Simulation summary

At the HSE06+D3(BJ) level, orthorhombic AuS2TaO7 (Cmcm) (with the lattice vectors of AgS2TaO7) shows a calculated band-gap energy of 2.9 eV.